First-principles data

At the PBEsol on r2SCAN geometries level, Pt solute in IrSi in Pnma (chemical-potential range limited by precipitation of the pure elements or by vacancies forming spontaneously, without other compounds as competing phases) (remark: the same calculation in r2SCAN missed its lab check; this route is in doubt) shows an activation energy for Ir-vacancy-mediated diffusion at equilibrium under Ir-rich conditions, referenced to the most stable site of 4.92 eV, an equilibrium activation energy for diffusion by the Si vacancy mechanism, relative to its most stable site (Ir-rich limit) of 4.40 eV, an equilibrium activation energy for diffusion by the Ir vacancy mechanism, relative to its most stable site (Si-rich limit) of 3.47 eV and an activation energy for Si-vacancy-mediated diffusion at equilibrium under Si-rich conditions, referenced to the most stable site of 8.77 eV.